Crystal	Space group	Case	Functional	Remark	Result
the reaction Al(N(CH3)2)3* → Al(N(CH3)2)2* + N(CH3)2* on Al/Sc-terminated Al3Sc(111) precovered with 5.4 I per nm²	-	2.03 nm² cell	optB88-vdW//rev-vdW-DF2	the same calculation in rev-vdW-DF2 missed its lab check on clean surfaces' barriers; the surface itself rearranges	barrier height from the adsorbed reactant to the transition state 1.03 eV
zinc-blende ZnS	F-43m	Ge on Zn's site, net spin 1 μB at charge +1 and 0 μB at charge 0	HISS	such values missed their lab check	vertical PL energy, conduction band electron captured by the defect at q = +1 1.19 eV; vertical optical ionization energy, electron to the conduction band, initial charge state 0 2.60 eV; E_em^vert (h⁺ capture, initial q = 0) 1.32 eV; vertical optical ionization energy, hole to the valence band, initial charge state +1 2.73 eV
Pca2₁ ZrO₂ with Ge on 3.12% and Ce on 3.12% of the cation sites	-	stress-free, one quasi-random Zr30GeCeO64 cell	r2SCAN+rVV10	not checked against measurements	Hill average of the bulk modulus, K_H 203 GPa; Hill average of the shear modulus, μ_H 101 GPa
the gas-phase protolysis AlCl2F + HCl → AlCl3 + HF	-	-	transition-state theory with Eckart tunneling on ωB97M-V//ωB97X-D3(BJ)	this method missed its lab check on rates; overstated, as the saddle lies below the reactants	log10 per-collision reaction probability (HPL, 100 °C) -4.0; log10 per-collision reaction probability (HPL, 200 °C) -3.4; log10 per-collision reaction probability (HPL, 300 °C) -3.1; log10 per-collision reaction probability (HPL, 400 °C) -3.1
La-substituted polar orthorhombic HfO₂ with La on 12.5% of cation sites and 3.12% of the O sites vacant to compensate it	-	(001) film at +2% biaxial strain, one quasi-random Hf28La4O62 cell, lowest unconstrained path found for polarization reversal in 32 formula units	DFT (LDA)	not checked against measurements; the polar phase is strongly distorted	transition-state energy for polarization switching, relative to the initial polar state 91.5 meV per formula unit
a-InGaZnO (In:Ga:Zn = 2:3:1)	-	Ga atom (bonded to 4 O; 2.75 Å from the defect) at an O vacancy (charge +2; the missing O was bonded to 2 In, 1 Ga and 1 Zn; nearest metals In at 2.3 Å, In at 2.6 Å, Zn at 2.7 Å, Ga at 2.7 Å and In at 3.4 Å)	DFT (r2SCAN)	not checked against measurements; a learned potential made the glass; without the cell's charged background, about 0.2 eV higher per unit of positive charge; with the core hole its sign may differ	Ga 1s BE shift (initial state only) vs. mean Ga BE of the defect-free film 0.26 eV; change in the atom's initial-state Ga 1s binding energy on introducing the defect 0.12 eV
a-InGaZnO (In:Ga:Zn = 1:3:6)	-	O atom (bonded to 1 Ga and 2 Zn; 3.49 Å from the defect) at an O vacancy holding two H (charge 0; as two H on metals; the missing O was bonded to 1 Ga and 3 Zn; nearest metals Ga at 1.6 Å, Zn at 2.1 Å, Zn at 2.2 Å, Zn at 2.7 Å and Zn at 3.4 Å)	HSE06 on r2SCAN geometries	such values missed their lab check; a learned potential made the glass; the sign means little, as η is near 1	¹⁷O QCC (C_Q) -5.26 MHz
reaction Hf(N(CH3)2)2Cp(NH)* + H* → Hf(N(CH3)2)Cp(NH)* + HN(CH3)2* on Hf/N-terminated HfN(100)	-	-	RPBE//rev-vdW-DF2	the barrier may be far too high, as the path may not begin at the reactant's lowest pose	transition-state energy relative to the separately adsorbed reactants 1.95 eV
COOH adsorbate on Ru(10-15) predosed with 2.2 tmm per square nanometre	-	1.35 nm² cell, tmm: trimethylenemethane	RPBE//rev-vdW-DF2	the same calculation in rev-vdW-DF2 missed its lab check on clean surfaces; the layer rearranges into a lower form than its reference; the search may have missed a lower arrangement of the layer	formation energy relative to H₂O(g), CH₄(g) and H₂(g) 1.69 eV; change in adsorbate binding energy from the clean surface (positive = weakened, negative = strengthened) 0.20 eV
short-circuited stack of SrO-ended SrRuO₃(001) bottom electrode, tetragonal P4mm BaTiO₃ (001) film and SrO-ended SrVO₃(001) top electrode	-	17 cation planes thick, ending in TiO2, cubic perovskite SrRuO3 and cubic perovskite SrVO3 strained to fit the film, abrupt single-domain model, polarized away from the top interface	r2SCAN+rVV10	not checked against measurements; sensitive to spin; a band edge is near the Fermi level in r2SCAN+rVV10, so carriers may spill into the film	out-of-plane E-field in the film (negative if depolarizing) -1.1 MV/cm
intermediate in the aqueous cleavage of the Si-C bond of Si(OH)F2-CH2SiH3 (a cluster model of SiC or SiCO) by H3PO4	-	3 further explicit waters, etchant at 1 mol/L, associative path; at this point: adduct	ωB97M-V/SMD//B3LYP-D4	-	Wiberg bond order (WBO) of the silicon–carbon bond to the leaving group 0.77; q_IAO(central Si) 1.87 e; q_IAO(leaving C) -1.12 e
first intermediate in the aqueous cleavage of the Si-Si bond of Si(SiH3)2F-SiH3 (a cluster model of silicon) by F⁻ with NH4⁺	-	3 further explicit waters, etchant at 1 mol/L, its parts already together, associative path; at this point: adduct	ωB97M-V/SMD//B3LYP-D4	-	Si-Si Wiberg bond order (bond to the leaving group) 0.96; q_IAO(central Si) 0.58 e; q_IAO(leaving Si) 0.38 e
clean monoclinic HfO₂(001) surface	-	C atom (in C4H10AlO; bonded to 3 H and Al) of reacted AlMe2(OiPr) (split into C4H10AlO (on Hf and O) and CH3 (on Hf)), coverage 0.95 per nm²	PBEsol ΔSCF on r2SCAN+rVV10 geometries	its lab check passed, but had no case like this; the surface is metastable, as it has a lower form; other products may be lower	C 1s core-level binding energy (CLBE, from the surface's pre-adsorption vacuum level, aligned to one measured peak) 289.10 eV
Si on C's site near the interface of nitrided SiO2 on the polar faces of 4H-SiC	-	0.7 Å into the 4H-SiC from interface 1, the Si face, (0001), of 4H-SiC against nitrided SiO2, at a site bonded to 4 Si, Fermi level at the VBM of 4H-SiC, against Si and graphite	hybrid DFT (HSE06)	one site in one model; includes a wider rearrangement of the stack; its rebonding leaves an atom further out short of a bond; not converged with the cell's size; not checked against measurements	defect formation energy in charge state +4 1.98 eV
the reactant complex of the gas-phase ligand exchange NbH2Cl3 + BH3 → NbH3Cl2 + BH2Cl	-	singlet	ωB97X-D3(BJ)	-	molar entropy at 298 K and 1 bar referenced to the isolated reactants -171.4 J/(mol K); internuclear distance R(Nb–B) of the additional bond between the two reactant fragments 2.20 Å; Mayer bond order of the additional Nb–B bond between the two reactants 0.70; internuclear distance R(Nb–H) of the additional bond between the two reactant fragments 2.10 Å; Mayer bond order of the additional Nb–H bond between the two reactants 0.23; internuclear distance R(H–B) of the additional bond between the two reactant fragments 1.27 Å
F-terminated Si(100)-(2×1) (one F per dimer atom)	-	etch step F2(g) → F (on a further Si) + F (on the site's neighbour Si and the site's own Si), with the surface's Si-Si (the named bond) parted (the first reaction of F2 near the Si-Si back bond of (*Si)2(*SiF)SiF; biaxially strained by -2%), 1.14 nm² cell	HSE06-D3(BJ)//r2SCAN+rVV10	its electronic state is in doubt; its k-points omit Γ, so the gap may be too wide	theoretical HOMO–LUMO gap of the thin slab at the transition state, including surface states 1.23 eV